Calculated properties

| crystal | symmetry | theory | formation energy [eV per atom] |
|---|---|---|---|
| Hf2InPd3 | P-3m1, trigonal | r²SCAN | -0.7 |